Computed values

Q: What does PET-OMat-S (machine-learned potential) give for ScPS₂Se₂ [P1, No. 1]?
A: The VRH shear modulus G is 13.84 GPa, the polycrystalline Young's modulus (Hill) is 34.53 GPa, the isotropic Poisson ratio (VRH) is 0.247, the polycrystalline longitudinal elastic wave velocity vl is 3.600 km/s, the polycrystalline transverse sound velocity is 2.087 km/s and the ΘD (elastic) is 232.9 K.

Task: estimate the PET-OMat-S (machine-learned potential) result for Al₃MoTi₂Sc₂ [I4̄m2, No. 119].
Answer: VRH shear modulus G 41.56 GPa, polycrystalline Young's modulus (Hill) 110.0 GPa, stiffness matrix element C11 193.7 GPa, stiffness matrix element C12 28.90 GPa, stiffness matrix element C13 90.25 GPa and stiffness matrix element C33 127.5 GPa

Q: What does PET-OMat-S (machine-learned potential) give for Ca3PbSe4 [I4/mmm]?
A: The VRH shear modulus G is 29.82 GPa, the polycrystalline Young's modulus (Hill) is 74.36 GPa, the highest Γ-point phonon frequency of the simulation cell is 196.5 cm^-1, the energy difference ΔE with respect to the P4/mmm ordered configuration is -2.494 meV per atom, the isotropic Poisson ratio (VRH) is 0.247 and the polycrystalline longitudinal elastic wave velocity vl is 4.276 km/s.

Q: What does DFT-PBEsol give for TaK₃Se₄ [I4̄2m, No. 121]?
A: The VRH shear modulus G is 1.67 GPa, the polycrystalline Young's modulus (Hill) is 4.83 GPa, the stiffness matrix element C11 is 20.59 GPa, the stiffness matrix element C12 is 13.00 GPa and the stiffness matrix element C13 is 13.52 GPa.

Q: What does PET-OMat-S (machine-learned potential) give for Ga₄Ir₃Ni [Im3̄m, No. 229]?
A: The VRH shear modulus G is 30.74 GPa, the polycrystalline Young's modulus (Hill) is 87.61 GPa, the stiffness matrix element C11 is 204.8 GPa, the stiffness matrix element C12 is 189.3 GPa, the stiffness matrix element C44 is 69.54 GPa and the isotropic Poisson ratio (VRH) is 0.425.

Task: estimate the MACE-MPA-0+D3(BJ) (machine-learned potential) result for Bi₃ScSb₂S₉ [P3m1, No. 156].
Answer: VRH shear modulus G 16.72 GPa, polycrystalline Young's modulus (Hill) 43.45 GPa, stiffness matrix element C11 77.81 GPa, stiffness matrix element C12 30.23 GPa, stiffness matrix element C13 21.61 GPa and stiffness matrix element C33 41.44 GPa

Q: What does PET-MAD-S 1.6 (machine-learned potential) give for Al₂Tl₄Ca₃ [C2/m, No. 12]?
A: The VRH shear modulus G is 22.49 GPa, the polycrystalline Young's modulus (Hill) is 56.73 GPa, the isotropic Poisson ratio (VRH) is 0.261, the polycrystalline longitudinal elastic wave velocity vl is 3.169 km/s, the polycrystalline transverse sound velocity is 1.801 km/s and the ΘD (elastic) is 200.2 K.

Task: estimate the MACE-MPA-0 (machine-learned potential) result for KH2PO3Te [Cm].
Answer: VRH shear modulus G 5.32 GPa, polycrystalline Young's modulus (Hill) 14.63 GPa, isotropic Poisson ratio (VRH) 0.375, polycrystalline longitudinal elastic wave velocity vl 3.092 km/s, polycrystalline transverse sound velocity 1.381 km/s and ΘD (elastic) 175.6 K